First-principles data

(100) tetragonal Ga3Al2As2Sb3 surface (I-4m2), 4.2 Å film; GGA-PBEsol (remark: doubtful: the cells may differ in a second way, such as a distortion that only some of them made, so their differences needn't come from the stated change); electron affinity: 4.0 eV
SnS (P4/nmm), (001) surface, 11.5 Å film; GGA-PBEsol; electron affinity: 3.4 eV; vs experimental value: SnS (Pnma): electron affinity = 3.65 eV (single crystal, 300 K, XPS and IPES)
ZrBrCl, selenium on the chlorine site in a sheet, 25% Se; HSE (remark: doubtful); electron affinity: 4.3 eV
(11-20) trigonal CsNaPH surface (P3m1), 20.3 Å film; r²SCAN; electron affinity: 1.7 eV
(100) tetragonal Li2BaSiTe4 surface (I-42m), 3.7 Å film; LDA; electron affinity: 3.9 eV
(001) monoclinic MoSi2O6 surface (C2/c), 7.3 Å film; HSE; electron affinity: 6.1 eV
(001) orthorhombic KZrF5 surface (Immm), 13.7 Å film; HSE; electron affinity: 2.8 eV
(010) orthorhombic Cu2GeSe2Te surface (Imm2), 11.9 Å film; mBEEF; electron affinity: 4.6 eV
tetragonal Li2SnF6 (lithium hexafluorostannate) (P4_2/mnm), (001) facet, 18.4 Å film; r²SCAN; electron affinity: 2.9 eV
Pb2SeTe (Pmmn), (100) surface, 8.8 Å film; r²SCAN; electron affinity: 3.7 eV
PtPd2Te3Se3, 2D slab; r²SCAN (remark: doubtful); electron affinity: 4.2 eV
(100) orthorhombic InAlPAs surface (Pmn2_1), 6.1 Å film; GGA-PBEsol; electron affinity: 4.8 eV
Ca2SnTe3 (P-3m1), (11-20) surface, 6.7 Å film; TASK; electron affinity: 2.9 eV
(001) monoclinic KScTi2O6 surface (C2/c), 5.9 Å film; r²SCAN+D3(BJ)-ATM; electron affinity: 2.1 eV
orthorhombic AgCoCl3 (Cmc2_1), 2D slab, 1 layer; HSE06+D3 (remark: not the ground state); electron affinity: 4.2 eV
monoclinic MgB2F8 (C2/m), 2D slab, 1 layer; r²SCAN; electron affinity: 1.8 eV